Simulation summary

Compound & Case & Theory & Remark & Result \\
\hline
Rh(hfac)(CO)2(ads) → Rh(hfac)(CO)(ads) + CO(ads) on Rh(211) bearing 4.5 Si atoms per square nanometre & 1.78 nm² cell, hfac: hexafluoroacetylacetonate & RPBE//rev-vdW-DF2 & DFT didn't follow the whole path & reaction barrier measured from the adsorbed reactant 0.20 eV; transition-state energy relative to the gas-phase reactant -0.21 eV \\
dissociation of adsorbed Ru(acac)2(CO)2 into Ru(CH3C(O)CHC(CH2)O)(acac)(CO)2* and H* over Ru(0001) at a precoverage of 4.4 C2H5 per nm² & 1.59 nm² cell, acac: acetylacetonate & optB88-vdW//rev-vdW-DF2 & the same calculation in rev-vdW-DF2 missed its lab check on clean surfaces' barriers; the layer rearranges into a higher form than its reference, and a lower one may exist; the search may have missed a lower arrangement of the layer & reaction barrier measured from the adsorbed reactant 0.12 eV; change in apparent activation energy relative to the clean surface, both measured from the gas phase 1.08 eV \\
decomposition of adsorbed CCCHCHCO to adsorbed CHCHCC and adsorbed CO on the Ir(100) surface & - & r²SCAN+rVV10//rev-vdW-DF2 & the same calculation in rev-vdW-DF2 missed its lab check & reaction barrier measured from the adsorbed reactant 0.30 eV \\
N2H4* → 2 NH2* on I-precovered Mo(110) (6.2 I/nm²) & supercell area of 1.12 nm² & r²SCAN+rVV10//rev-vdW-DF2 & the same calculation in rev-vdW-DF2 missed its lab check on clean surfaces' barriers; only an estimate, as no saddle converged & reaction barrier measured from the adsorbed reactant 0.85 eV; ETS − E(separately adsorbed products) 3.40 eV; change in apparent activation energy relative to the clean surface, both measured from the gas phase 1.11 eV \\